{"formula": "B1 Ga1 Li2 Te4", "sg": "#82", "xc": "MACE-MPA-0 (machine-learned potential)", "modulus of rigidity (Hill average) [GPa]": 12.40, "VRH-averaged elastic modulus E [GPa]": 32.56, "c11 [GPa]": 42.29, "c12 [GPa]": 18.49, "c13 [GPa]": 25.52, "c33 [GPa]": 37.38}
{"formula": "TiNbAl6", "sg": "C2/m", "xc": "SevenNet-l3i5 (machine-learned potential)", "modulus of rigidity (Hill average) [GPa]": 37.19, "VRH-averaged elastic modulus E [GPa]": 101.2, "Poisson's ratio ν_H in the Hill approximation": 0.361, "longitudinal sound velocity v_l (polycrystalline) [km/s]": 6.598, "aggregate shear-wave velocity V_S [km/s]": 3.079, "θ_D from elastic constants [K]": 409.5}
{"formula": "Ti3MoCo2", "sg": "Fmm2", "xc": "PET-OMat-S (machine-learned potential)", "modulus of rigidity (Hill average) [GPa]": 38.89, "VRH-averaged elastic modulus E [GPa]": 108.2, "Poisson's ratio ν_H in the Hill approximation": 0.391, "longitudinal sound velocity v_l (polycrystalline) [km/s]": 5.617, "aggregate shear-wave velocity V_S [km/s]": 2.374, "θ_D from elastic constants [K]": 329.0}
{"formula": "Sn6SiO8", "sg": "F-43m", "xc": "MACE-MPA-0 (machine-learned potential)", "modulus of rigidity (Hill average) [GPa]": 11.03, "VRH-averaged elastic modulus E [GPa]": 28.86, "c11 [GPa]": 32.33, "c12 [GPa]": 21.58, "c44 [GPa]": 17.76, "Poisson's ratio ν_H in the Hill approximation": 0.309}
{"formula": "HfTiNiSi3", "sg": "Amm2", "xc": "MACE-MPA-0 (machine-learned potential)", "modulus of rigidity (Hill average) [GPa]": 61.78, "VRH-averaged elastic modulus E [GPa]": 159.9, "Poisson's ratio ν_H in the Hill approximation": 0.294, "longitudinal sound velocity v_l (polycrystalline) [km/s]": 5.563, "aggregate shear-wave velocity V_S [km/s]": 3.003, "θ_D from elastic constants [K]": 405.4}
{"formula": "ZnAl2TiO6", "sg": "R3", "xc": "MACE-MPA-0 (machine-learned potential)", "modulus of rigidity (Hill average) [GPa]": 86.68, "VRH-averaged elastic modulus E [GPa]": 225.4, "c11 [GPa]": 354.0, "c12 [GPa]": 160.8, "c13 [GPa]": 94.25, "c33 [GPa]": 303.6}
{"formula": "NbIrAgAl", "sg": "F-43m", "xc": "PET-OMat-S (machine-learned potential)", "modulus of rigidity (Hill average) [GPa]": 20.68, "VRH-averaged elastic modulus E [GPa]": 59.78, "c11 [GPa]": 187.2, "c12 [GPa]": 178.3, "c44 [GPa]": 49.62, "Poisson's ratio ν_H in the Hill approximation": 0.445}
{"formula": "Pt2 Sc1 Zn3", "sg": "#191", "xc": "PET-MAD-S 1.6 (machine-learned potential)", "modulus of rigidity (Hill average) [GPa]": 49.69, "VRH-averaged elastic modulus E [GPa]": 132.5, "c11 [GPa]": 174.0, "c12 [GPa]": 96.01, "c13 [GPa]": 100.8, "c33 [GPa]": 277.2}